DFT results

We ran LAK on r2SCAN geometries on β-Ga<sub>2</sub>O<sub>3</sub> (C2/m) containing Ta_Ga defects at 9.5×10²⁰ cm⁻³ (2.5% of all Ga sites) (uncharged dopants in a regular array, each next to 6 oxygen atoms, r2SCAN lattice as before doping, mirror-only site symmetry, SOC ignored) (remark: not checked against measurements) and found that its Ta d-band center (minority spin, in the conduction band) relative to the valence band maximum is 5.47 eV, its bottom of the Ta d level in the conduction band in the minority-spin channel, referenced to the valence band maximum is 5.22 eV, its E<sub>top</sub>(Ta d, minority spin, in CB) − E<sub>VBM</sub> is 5.79 eV, its electron occupancy of the spin-down (minority) Ta d level in the conduction band is 0.0 % and its minority-spin Ta d conduction-band level weight on Ta is 64 %.